r2SCAN+rVV10 with HSE06 band edges gives the I_As defect in Al4Sb3As in P-43m (an ordered alloy) (remark: a charge may not be stable; such peaks were too low in GaN) a vertical emission energy for radiative hole capture by the +1 state of 0.58 eV.
r2SCAN with HSE06 band edges gives a vanadium dopant on an Al site in rhombohedral AlF3 (remark: such peaks were too low in GaN; this method missed its lab check on levels) a PL peak position for radiative electron capture by the +1 charge state of 5.21 eV.
r2SCAN+rVV10 with HSE06 band edges gives the K_i defect in MgZnSe2 in P-4m2 (an ordered alloy) (remark: the carriers may be the host's own; a lower state may be missing; such peaks were too low in GaN) a vertical emission energy for radiative hole capture by the 0 state of 1.92 eV.
r2SCAN with HSE06 band edges predicts that the Ag_B defect in zinc-blende BP in F-43m (remark: such peaks were too low in GaN) has a vertical emission energy for radiative hole capture by the -1 state of 1.14 eV.